Simulation summary

Within mBJ, In5GaN6 in Cm is found to have a calculated energy gap of 1.04 eV.